Calculated properties

Formula	Space group	System	Functional	Result
NaLiPbGeBr6	R3	-	GAM	heat of formation -1.14 eV atom⁻¹
Ca4CdSn2	R-3m	-	WC	heat of formation -0.64 eV atom⁻¹
Rh8CuNi	P4/mmm	(1+1) SL	r²SCAN	density ρ 11.82 g cm⁻³; mean distance to the closest neighbouring atom 2.624 Å; a-axis lattice constant 2.688 Å; cell parameter along the c axis 18.38 Å; average distance from Ni to its 12 nearest neighbors 2.601 Å; average distance from Cu to its 12 nearest neighbors 2.645 Å
MgTaAu2	P4/mmm	-	r²SCAN	elastic modulus C33 161.0 GPa; elastic modulus C44 86.93 GPa; ν (Hill average) 0.334; polycrystalline P-wave velocity 3.784 km/s; polycrystalline transverse sound velocity 1.891 km/s; Debye temperature derived from elastic moduli 244.2 K
TiCdMg2	P4/mmm	-	TASK	theoretical Eg 0.00 eV
Cr3Co	Pm-3n	-	GGA-PBEsol	heat of formation 0.04 eV atom⁻¹
Zr4S5Se2Te	P3m1	-	r2SCAN+D3(BJ)	theoretical Eg 0.00 eV
Sc4Au2TlCd	P4/mmm	(2+2) SL	HSE06	theoretical Eg 0.00 eV